Formula & Space group & Case & Theory & Remark & net spin moment [μB/atom] \\
\hline
MnP$_2$FeO$_6$ & R3, #146 & -1.5% biaxial strain in the (0001) plane & PBEsol & - & 0.10 \\
V$_6$Mn$_7$Ga$_{13}$ & R$\bar{3}$m, #166 & - & PBE & - & 0.20 \\
FeGa$_2$Te$_4$ & P$\bar{4}$2m, #111 & -1% biaxial strain in the (001) plane & LDA & - & 0.00 \\
MnSb$_2$Se$_4$ & C2/m, #12 & spins ferromagnetic & r2SCAN & - & 0.71 \\
CdNi$_2$O$_4$ & Fd$\bar{3}$m, #227 & spins ferromagnetic & HSE06 & - & 0.29 \\
Fe7Ni & Im-3m & -1.6% biaxial strain in the (111) plane & PBE & - & 2.20 \\
Heusler Ni2MnGe & Fm-3m & at 3 GPa & rev-vdW-DF2 & - & 0.94 \\
FeReVO6 & P42nm & - & PBE+U & - & 0.00 \\
Ba$_2$MnSnO$_6$ & P$\bar{3}$m1, #164 & - & PBE & - & 0.30 \\
Cr$_2$As & P4/nmm, #129 & +2% biaxial strain in the (001) plane, other dimensions held & LDA & - & 0.00 \\
MoCrSi$_2$ & P2$_1$, #4 & -2.4% biaxial strain in the (001) plane, other dimensions held & r2SCAN & doubtful & 0.40 \\
HfTaTi2O8 & Cmmm & - & TPSS & - & 0.08 \\